Calculations on the reaction HCOOH* → HCO* + OH* on Rh(111) precovered with 1.9 (MeCp) per nm² (1.57 nm² surface supercell) with optB88-vdW//rev-vdW-DF2 (remark: the same calculation in rev-vdW-DF2 missed its lab check on clean surfaces' barriers) yield an activation barrier from the adsorbed reactant of 0.32 eV and a reverse activation barrier from the separately adsorbed products of 0.51 eV.

Calculations on the etch step (*O)SiF3 + HF(g) + H2O(g) → *OH + H2O(g) + SiF4(g) (HF breaking the last Si-O back bond, with H2O as the proton's relay; once the site has reacted with 2 HF) on amorphous SiO2 with a free OH density of 1.4 nm⁻² (at the Si atom initially coordinated to three F at 1.56, 1.57 and 1.58 Å and one O at 1.59 Å, breaking the 1.59 Å bond, 1.45 nm² supercell) with rev-vdW-DF2//r²SCAN+rVV10 (remark: r2SCAN+rVV10 missed its lab check on barriers; a higher saddle may lie on the way; one patch of a glass that a learned potential made; one site of one small amorphous model; the barrier may be largely the molecule's release from another site; the saddle covers only a later part of the step; the surface is metastable, as it has a lower form) yield an activation barrier (from the adsorbed state) of 1.27 eV and an overall barrier (largest rise from any state to a later one, desorption included) of 1.82 eV.

Calculations on the reaction Si-H* + P(NMe2)3 → Si-P(NMe2)2* + HNMe2 (ligand exchange on a hydrogen-ended surface) on Si(100)-2×1 slab with the dangling bond of every dimer atom saturated by one H (1.18 nm² surface cell) with HSE06-D3(BJ)//r²SCAN+rVV10 with a ωB97M-V cluster correction (remark: not checked against measurements) yield an adsorption energy before reaction (negative if bound) of -0.57 eV and a reaction energy (from the separated reactants to the separated products) of -0.35 eV.

With r2SCAN, we obtain for polar Pca2₁ Hf0.5Zr0.5O2 with cation-site Sc and anion-site Cl fractions of 6.25% and 3.12% respectively (no applied stress, one quasirandom Hf15Zr15Sc2O62Cl2 supercell, lowest-energy route found for polarity inversion of 32 f.u., path unconstrained) (remark: not checked against measurements) a switching barrier of 45.8 meV per formula unit.